DFT results

We ran r²SCAN on the (110) surface of CdZnGe2As4 (I-4) and found that its surface energy γ is 0.63 J/m^2.